Computed values

We ran DD-r2SCANH with spin-orbit coupling on As6KRbSi6 [Pm] and found that its offset of the lowest direct gap above the band gap computed with DD-r²SCANH is 0.02 eV.

When GeO6Zn4 [I-42d] is calculated with DD-r2SCANH with spin-orbit coupling, the offset of the lowest direct gap above the band gap computed with DD-r²SCANH is 0.00 eV.